Calculated properties

Hf9In2Al (P4/mmm), neutral Al-on-In antisite, 24-atom cell, from the pure elements by HSE06 (remark: doubtful: it includes the strain energy of another functional's geometry) -> ΔEf -0.25 eV
Hf2TiS6, neutral S-on-Hf antisite defect (S_Hf) in a sheet, 36 atoms per supercell, pure elements as reference by HSE06 (remark: doubtful: it includes the strain energy of another functional's geometry) -> ΔEf 6.92 eV
In5Al3Sb8 (Cm, no. 8), neutral native Sb interstitial (Sb_i), 48 atoms per supercell, pure elements as reference by SCAN+rVV10 (remark: doubtful: it includes the strain energy of another functional's geometry) -> ΔEf 2.40 eV
Ga4P3As (R3m, no. 160), neutral Ga vacancy (V_Ga) (site 5 of 8), 48 atoms per supercell, pure elements as reference by r²SCAN -> ΔEf 4.78 eV